Calculated properties

We ran rev-vdW-DF2//r2SCAN+rVV10 on Ru(0001) + 11.9 S/nm² (adsorbed on the bare surface) (0.76 nm^2 surface supercell) (remark: a rebuilt layer, which a real surface needn't reach; r2SCAN+rVV10 missed its lab check on level shifts) and found that its electronic work function is 5.24 eV and its shift in work function (ΔΦ) caused by the surface modification is 0.00 eV.

We ran RPBE on rescaled r2SCAN geometries on an unsupported (110) film with a thickness of 0.89 nm, made of Mo [#229] (4 monolayers) (remark: this method missed its lab check on elements' work functions) and found that its workfunction ϕ is 4.46 eV.